First-principles data

PBEsol gives Ba2NbSnO6 in I4/m (on the lattice of Sr2NbSnO6) a calculated VBM–CBM gap of 0.0 eV.
HSE06@PBE predicts that 6H-ZnS has a calculated VBM–CBM gap of 3.2 eV. In the lab, it shows a band gap of 3.84 eV (6H).